Calculated properties

Task: estimate the HSE06 on r2SCAN geometries result for Si3Ge (P-4m2) at a substitutional Bi doping level of 1.5×10²¹/cm³ (4.17% of Si positions) (ordered alloy, periodic array of neutral dopants, site beside 2 Si and 2 Ge, at the undoped r2SCAN lattice, site symmetry mm2, no spin-orbit coupling) (remark: not checked against measurements; another form is close in energy, and other methods may prefer it).
Answer: ratio of free-electron concentration to dopant concentration 1

Q: What does DFT (r2SCAN) give for InGaZnO4 (R3m) with Hf on 11.1% of the Zn sites (1.4×10²¹ cm⁻³) (crystal with Ga and Zn in separate layers, periodic array of neutral dopants, at the undoped r2SCAN lattice, no spin-orbit coupling) (remark: not checked against measurements)?
A: The ratio of free-electron concentration to dopant concentration is 2.

Task: estimate the TASK on r2SCAN geometries result for heavily silicon-doped GaN (P63mc, 6.25% of the gallium replaced, 2.7×10²¹ dopant atoms/cm³) (periodic neutral impurities, r2SCAN lattice of the undoped host, spin-orbit coupling neglected) (remark: not checked against measurements).
Answer: ratio of free-electron concentration to dopant concentration 1

Task: estimate the TASK on r2SCAN geometries result for In-site-doped InAs (F-43m) with 2.8×10²⁰ Sn atoms per cm³ (1.56% of that sublattice) (non-SOC calculation, ordered array of charge-neutral dopants, undoped r2SCAN+rVV10 cell parameters) (remark: not checked against measurements).
Answer: ratio of free-electron concentration to dopant concentration 1

Q: What does HSE06 on r2SCAN geometries give for heavily phosphorus-doped Si3Ge (P-4m2, doping concentration 3.8 × 10²⁰ cm⁻³, 3.12% of the Ge sublattice) (atomically ordered alloy, neutral dopants on a regular lattice, r2SCAN cell of the dopant-free crystal, SOC off) (remark: not checked against measurements)?
A: The ratio of free-electron concentration to dopant concentration is 1 and the computed undoped band-gap energy Eg0 is 0.905 eV.

Task: estimate the DFT (r2SCAN) result for P63mc 4H-SiC with 2.08% N occupancy of the C sublattice (1.0×10²¹ cm⁻³) (r2SCAN cell dimensions of the dopant-free crystal, periodic neutral dopants, k site 4-fold coordinated by Si, local point group 3m, spin-orbit effects excluded) (remark: not checked against measurements; another form is close in energy, and other methods may prefer it).
Answer: ratio of free-electron concentration to dopant concentration 1

Q: What does LAK on r2SCAN geometries give for β-Ga2O3 (C2/m) with F on 5.56% of the O sites (3.2×10²¹ cm⁻³) (periodic array of neutral dopants, site beside 3 Ga (1 of them tetrahedral), at the undoped r2SCAN lattice, site symmetry m, no spin-orbit coupling) (remark: not checked against measurements; another form is close in energy, and other methods may prefer it)?
A: The ratio of free-electron concentration to dopant concentration is 1.

Task: estimate the DFT (r2SCAN) result for Te-doped Ge (Fd-3m, 8.1×10²⁰ cm⁻³, 1.85 at.% substitutional Te) (periodic arrangement of neutral dopant atoms, undoped bulk r2SCAN cell dimensions, without spin-orbit coupling, E_CBM evaluated at L) (remark: not checked against measurements).
Answer: ratio of free-electron concentration to dopant concentration 2

Task: estimate the TASK on r2SCAN geometries result for GaN (P63mc) with Se on 2.08% of the N sites (9.2×10²⁰ cm⁻³) (periodic array of neutral dopants, at the undoped r2SCAN lattice, no spin-orbit coupling) (remark: not checked against measurements).
Answer: ratio of free-electron concentration to dopant concentration 1

Task: estimate the LAK on r2SCAN geometries result for Ga-site-doped GaAs (F-43m) with 3.4×10²⁰ Si atoms per cm³ (1.56% of that sublattice) (periodic neutral impurities, r2SCAN lattice of the undoped host, spin-orbit coupling neglected) (remark: not checked against measurements).
Answer: ratio of free-electron concentration to dopant concentration 1

Task: estimate the TASK on r2SCAN geometries result for SiGe (F-43m) with Bi on 1.56% of the Ge sites (3.7×10²⁰ cm⁻³) (ordered alloy, periodic array of neutral dopants, at the undoped r2SCAN lattice, no spin-orbit coupling) (remark: not checked against measurements).
Answer: ratio of free-electron concentration to dopant concentration 1

Task: estimate the HSE06 on r2SCAN geometries result for In-site-doped InAs (F-43m) with 5.6×10²⁰ Ge atoms per cm³ (3.12% of that sublattice) (non-SOC calculation, ordered array of charge-neutral dopants, undoped r2SCAN+rVV10 cell parameters) (remark: not checked against measurements).
Answer: ratio of free-electron concentration to dopant concentration 1 and computed undoped band-gap energy Eg0 0.385 eV

Task: estimate the TASK on r2SCAN geometries result for Te-doped 3C-SiC (F-43m) with 3.12% of the Si sites substituted (1.5×10²¹ cm⁻³) (periodically repeated neutral impurity with -43m point symmetry, at the pure host's r2SCAN lattice constants, SOC not included) (remark: not checked against measurements; another form is close in energy, and other methods may prefer it).
Answer: ratio of free-electron concentration to dopant concentration 2

Q: What does LAK on r2SCAN geometries give for ZnO:F (P6₃mc) with [F] = 5.9×10²⁰ cm⁻³ (1.39% of O sites) (periodic neutral impurities, r2SCAN lattice of the undoped host, spin-orbit coupling neglected) (remark: not checked against measurements)?
A: The ratio of free-electron concentration to dopant concentration is 1.

Task: estimate the LAK on r2SCAN geometries result for heavily niobium-doped ZnO (P63mc, 2.78% of the zinc replaced, 1.2×10²¹ dopant atoms/cm³) (periodic array of neutral dopants, at the undoped r2SCAN lattice, site symmetry m, no spin-orbit coupling) (remark: not checked against measurements; another form is close in energy, and other methods may prefer it; one dopant per cell can't show mixed charge states).
Answer: ratio of free-electron concentration to dopant concentration 1

Task: estimate the DFT (r2SCAN) result for ZnO (P63mc) with Sb on 1.39% of the Zn sites (5.9×10²⁰ cm⁻³) (periodic array of neutral dopants, at the undoped r2SCAN lattice, site symmetry 3m, no spin-orbit coupling) (remark: not checked against measurements; another form is close in energy, and other methods may prefer it; one dopant per cell can't show mixed charge states).
Answer: ratio of free-electron concentration to dopant concentration 1